Calculated properties

Task: estimate the r2SCAN+rVV10 shifted to the HSE06 gap result for Cl6Rb5Tl [C2/m].
Answer: photon energy hν at the 1 per micron onset of direct absorption 5.58 eV, calculated absorption onset energy minus bandgap 0.02 eV, photon energy hν at the 10 per micron onset of direct absorption 5.75 eV, optical absorption coefficient for vertical transitions at a wavelength of 589 nm 0.00 per μm and ideal PCE at 0.5 μm absorber thickness (direct transitions only) 0.0 %

Q: What does r2SCAN give for La2Pt3RhZn4 [P-4m2]?
A: The Drude plasma energy ħΩ_p is 3.97 eV, the RMS Fermi velocity is 4.82 ×10⁵ m/s, the ρ0 × λ is 16.2 ×10⁻¹⁶ Ω m², the smallest principal plasma frequency is 3.38 eV, the largest intraband plasma frequency is 4.23 eV and the best-axis ρλ is 14.4 ×10⁻¹⁶ Ω m².